Calculated properties

We ran LAK on r2SCAN geometries on a Ga atom (bonded to 4 O; 3.07 Å from the defect) at an O vacancy (charge 0; the missing O was bonded to 1 In and 2 Ga; nearest metals Ga at 1.6 Å, Ga at 1.6 Å, In at 2.9 Å, Ga at 3.1 Å and Zn at 3.1 Å) in amorphous oxide with a metal composition of In:Ga:Zn = 1:2:1 (remark: such values missed their lab check; a learned potential made the glass) and found that its quadrupole coupling C_Q of ⁷¹Ga is 17.0 MHz.
We ran r²SCAN on an O vacancy with added F near the interface of amorphous La2O3 on amorphous SiO2 (1.8 Å into the amorphous La2O3 from interface 1) (remark: one site in one model; the defect moves or rebonds away from this site; a lower structure may be missing; includes a wider rearrangement of the stack; an unsure charge correction; not checked against measurements) and found that its binding energy (positive if bound) relative to a free F atom (Fermi level at the VBM of amorphous La2O3) is 5.13 eV.
We ran r²SCAN on a hydrogen–vacancy defect pair (H_i–V_Ga) in cubic gallium phosphide (charge -2, C3v symmetry, atom: the defect's H, with 1 P as neighbours) and found that its on-site force constant (stiffest axis, with all other atoms held) is 19.6 eV/Å², its on-site force constant (middle axis, with all other atoms held) is 1.25 eV/Å², its on-site force constant (softest axis, with all other atoms held) is 1.24 eV/Å² and its harmonic zero-point energy with H less that with D is 62 meV.
We ran r2SCAN+rVV10 on (Zn, Zr)-codoped w-GaN with Zn on 8.33% and Zr on 8.33% of cation sites (biaxially strained (-2%) (0001) film, single Ga40Zn4Zr4N48 SQS, coherent polarization reversal through the layered hexagonal phase) (remark: not checked against measurements) and found that its switching barrier is 551.2 meV per formula unit, its energy of the reversed state relative to the start, with the dopants left in place is 2.4 meV per formula unit and its spontaneous polarization (half the charge switched along c) is 136.2 μC/cm².
When the gas-phase addition MoO2Br2 + SiCl(CH3)3 → MoO(Si(CH3)3(O))Br2Cl is calculated with ωB97M-V//ωB97X-D3(BJ) (remark: not checked against measurements), the reaction enthalpy at 298 K is -26.5 kJ/mol, the Gibbs energy of reaction at 100 °C and 1 bar is 39.1 kJ/mol, the Gibbs energy of reaction at 200 °C and 1 bar is 57.9 kJ/mol, the Gibbs energy of reaction at 300 °C and 1 bar is 76.7 kJ/mol and the Gibbs energy of reaction at 400 °C and 1 bar is 95.4 kJ/mol.
When Ca on Al's site next to F on O's site in alpha-Al2O3 (space group R-3c) (charge +2, spin 1, about C1 symmetry, nucleus: O with 4 Al at 1.88 to 2.15 Å and 1 O at 2.13 Å, with the most spin) is calculated with PBEsol on HSE06 geometries, the isotropic ¹⁷O hyperfine coupling a is -17.0 MHz, the axial ¹⁷O hyperfine coupling b (A∥ = a + 2b) is -30.9 MHz, the quadrupole coupling eQVzz/h of ¹⁷O is -5.97 MHz and the net spin on the atom (in its Voronoi cell) is 0.385 electrons.
When a Cl atom (bonded to Ta; Cl-Ta 2.26 Å; one of 2 alike) of intact adsorbed TaCl5 on fluorinated (-111) face of monoclinic-phase HfO2 carrying 18.3 fluorine atoms per square nanometer (adsorption density 0.76 nm⁻²) is calculated with HSE06 ΔSCF on r2SCAN+rVV10 geometries (remark: not checked against measurements; the surface is metastable, as it has a lower form; partly dissociated, with a bond stretched by over 18%; a bond of the surface opens), the core-level Cl 2p3/2 binding-energy shift (relative to Cl bonded to Ta in gaseous TaCl5, a mean over 5 such atoms) is 0.57 eV.
We ran G0W0@ωB97X-D3(BJ)//ωB97X-D3(BJ) on gaseous Ta(NMe2)5 (name: pentakis(dimethylamido)tantalum (PDMAT)) (remark: not checked against measurements) and found that its binding energy of occupied level 7 (counted from the highest, with levels of like energy grouped) is 12.1 eV, its binding energy of occupied level 8 (counted from the highest, with levels of like energy grouped) is 12.4 eV, its binding energy of occupied level 9 (counted from the highest, with levels of like energy grouped) is 12.9 eV, its binding energy of occupied level 10 (counted from the highest, with levels of like energy grouped) is 13.2 eV, its binding energy of occupied level 11 (counted from the highest, with levels of like energy grouped) is 13.6 eV and its binding energy of occupied level 12 (counted from the highest, with levels of like energy grouped) is 14.3 eV.
When an O atom (bonded to 1 In and 3 Zn; 2.98 Å from the defect) at an O vacancy (charge 0; the missing O was bonded to 1 In and 2 Zn; nearest metals In at 1.2 Å, Zn at 1.8 Å, Zn at 1.8 Å, In at 3.4 Å and Zn at 3.5 Å) in In-Zn-O in the amorphous phase (In:Zn at. ratio 1:1) is calculated with HSE06 on r2SCAN geometries (remark: such values missed their lab check; a learned potential made the glass), the quadrupole coupling C_Q of ¹⁷O is -1.27 MHz.
We ran r2SCAN-D4//ωB97X-D3(BJ) on the electron-impact appearance of py⁺ from gaseous NbF5(py), with neutral NbF5 and 2 e⁻ as co-products (py: pyridine) (remark: not checked against measurements) and found that its thermochemical threshold energy at 0 K is 10.10 eV.
When a Zn atom (bonded to 4 O at 1.96 to 2.06 Å) in amorphous Ga-Zn oxide (Ga:Zn = 2:1) (defect-free, quenched sample 7) is calculated with r2SCAN with semicore states (remark: such values missed their lab check; a learned potential made the glass), the quadrupole coupling C_Q of ⁶⁷Zn is 13.7 MHz.
When the reaction Al(CH3CH(CH2)CH3)(dmap)* → Al(CH3CH(CH2)CH3)* + dmap* on Al-terminated NiAl(100) (dmap: 1-dimethylamino-2-propoxide) is calculated with harmonic transition-state theory on optB88-vdW//rev-vdW-DF2 (remark: the same calculation in rev-vdW-DF2 missed its lab check on barriers; DFT didn't follow the whole path), the log10 of the forward rate constant in s⁻¹ (200 °C) is 5.1, the log10 of the forward rate constant in s⁻¹ (300 °C) is 6.5, the log10 of the forward rate constant in s⁻¹ (400 °C) is 7.5 and the log10 of the backward rate constant in s⁻¹ (300 °C, per site at unit coverages) is 3.7.
We ran HSE06 on r2SCAN geometries on an O atom (bonded to 3 In and 1 Zn; 2.89 Å from the defect) at interstitial H (charge -1; as a hydroxyl; nearest metals Zn at 2.4 Å, In at 2.6 Å, In at 2.7 Å, Ga at 2.9 Å and Zn at 2.9 Å) in amorphous oxide with a metal composition of In:Ga:Zn = 1:1:2 (remark: such values missed their lab check; a learned potential made the glass; it may ionize in a larger cell; metals trap two of the electrons, and in HSE06 such forms are almost never as stable as charge +1; includes a lasting rearrangement of the glass) and found that its quadrupole coupling C_Q of ¹⁷O is -2.21 MHz.
When rhodium at the titanium position (Rh_Ti) in rutile (titanium dioxide) (charge -1, atom: Ti with 6 O at 1.89 to 2.01 Å, 2.9 Å from the defect) is calculated with r²SCAN, the Bader charge of Ti (ground state) is 2.33 e and the change in the Bader charge of Ti (from the perfect crystal) is -0.01 e.
When an adsorbed hydrogen atom on a ruthenium (10-15) surface already carrying 1.8 cyclopentadienyl ligands per square nanometer (slab area 1.69 × 10⁻¹⁴ cm² per cell) is calculated with rev-vdW-DF2 (remark: this method missed its lab check on clean surfaces; the clean surface's cell may differ in width), the change in adsorption energy from the clean surface (positive if weaker) is 0.00 eV.
We ran r²SCAN on a Zn atom (bonded to 5 O; 3.12 Å from the defect) at an O vacancy holding one H (charge +1; as H on metal; the missing O was bonded to 4 In; nearest metals In at 2.1 Å, In at 2.2 Å, In at 2.4 Å, In at 2.7 Å and Zn at 3.0 Å) in amorphous oxide with a metal composition of In:Ga:Zn = 2:1:3 (remark: such values missed their lab check; a learned potential made the glass) and found that its quadrupole coupling C_Q of ⁶⁷Zn is 8.9 MHz and its field-gradient asymmetry η is 0.53.
When carbon at the oxygen position (C_O) in beta-gallium oxide (threefold (two tetrahedral Ga neighbors) O site, charge -1, 1 unpaired electron, no free-carrier scattering, 1e20 defects/cm³, axes b < c < a) is calculated with r2SCAN + T-matrix and Boltzmann transport (remark: this method missed its lab check on dopants that give free carriers; the defect's scattering is probably a little low; leaves out scattering by the defect's spin or reorientation), the lattice thermal conductivity at 300 K (along a) is 13.7 W/(m K), the lattice thermal conductivity at 300 K (along b) is 21.8 W/(m K) and the lattice thermal conductivity at 300 K (perpendicular to a and b) is 17.6 W/(m K).
We ran r2SCAN with a full core hole on an O atom (neighbours Ga at 1.98 Å (which has 5 O), In at 2.13 Å (5 O), Ga at 2.14 Å (6 O), In at 2.22 Å (6 O)) in In-Ga-O in the amorphous phase (In:Ga at. ratio 1:2) (pristine structure from quench run 2, 1 eV line broadening, absolute energy scale set by the measured peak of ZnO) (remark: such values missed their lab check; a learned potential made the glass) and found that its onset of the O K-edge absorption (where the cross-section reaches 0.25 Mb) is 531.99 eV, its centroid of the O K-edge absorption (over 528 to 548 eV) is 538.46 eV, its peak energy of the O K-edge absorption (1st of 2 peaks) is 535.2 eV and its peak energy of the O K-edge absorption (2nd of 2 peaks) is 537.9 eV.
When an O atom (bonded to 2 In and 1 Ga; 3.10 Å from the defect) at an O vacancy holding one H (charge -1; as H on metal; the missing O was bonded to 3 In and 1 Zn; nearest metals Zn at 2.1 Å, In at 2.3 Å, In at 2.5 Å, In at 2.5 Å and In at 2.8 Å) in low-density a-InGaZnO4 model with ρ = 5.53 g·cm⁻³ is calculated with HSE06 on r2SCAN geometries (remark: such values missed their lab check; a learned potential made the glass; it may ionize in a larger cell; metals trap two of the electrons, and in HSE06 such forms are almost never as stable as charge +1), the quadrupole coupling C_Q of ¹⁷O is 5.59 MHz.
We ran transition-state theory on r2SCAN+rVV10 on a single Ru adatom on 1 ML pseudomorphic Cu/Pt(111) (remark: not checked against measurements; the search for paths was incomplete; the adatom is metastable, as it's lower once it enters or rearranges the surface; it's partly embedded in the top layer; functionals disagree on its spin; the added element's arrangement is assumed; only a scale, as the barrier is under 3 kT) and found that its rate per path of hopping in the easiest direction (400 °C) is 1.9e+11 s⁻¹.
When an adlayer of CN on Al-terminated D023-ZrAl3(110) (1.47 nm² cell) is calculated with optB88-vdW//rev-vdW-DF2 (remark: not checked against measurements; the surface itself rearranges; may be far too high, as forms that rebuild the surface were set aside), the mean formation energy per adsorbate (9.5 per nm², against CH4(g), NH3(g) and H2(g)) is 1.99 eV.
We ran rev-vdW-DF2 on Cu(CH3N(CH3)CH2C(CH3)O) adsorbed on Al/Cu-terminated η2-CuAl(001) (axes b < c < a) (remark: this method missed its lab check) and found that its formation energy (against Cu(s), CH4(g), H2O(g), NH3(g) and H2(g)) is 3.29 eV.
We ran r²SCAN on heavily Ga-doped Si3Ge (P-4m2) with 0.521% substitution on the Si sublattice (1.9×10²⁰ cm⁻³) (ordered alloy host, neutral periodic dopants, site surrounded by 2 Si and 2 Ge, undoped r2SCAN lattice kept, Wyckoff site symmetry mm2, no SOC) (remark: not checked against measurements; another form is close in energy, and other methods may prefer it) and found that its shift of the valence band edge on doping (aligned at the host's cores) is 0.046 eV, its spectral weight kept by the valence band edge is 93 %, its share of the valence band edge on Ga is 1.9 %, its shift of the conduction band edge on doping (aligned at the host's cores) is 0.015 eV, its spectral weight kept by the conduction band edge is 100 % and its share of the conduction band edge on Ga is 0.3 %.
When InGaZnO4 (R3m) containing 3.1×10²¹ cm⁻³ of Sb_Ga defects (25% of Ga sites) (crystal with Ga and Zn in separate layers, periodic array of neutral dopants, at the undoped r2SCAN lattice, a competing form, site symmetry 3m) is calculated with r²SCAN (remark: not checked against measurements), the energy relative to the preferred form with site symmetry m is 0.80 eV, the mean nearest-neighbor distance of Sb is 2.122 Å, the shortest nearest-neighbor distance of Sb is 2.055 Å, the longest nearest-neighbor distance of Sb is 2.333 Å and the displacement of Sb from the lattice site is 0.11 Å.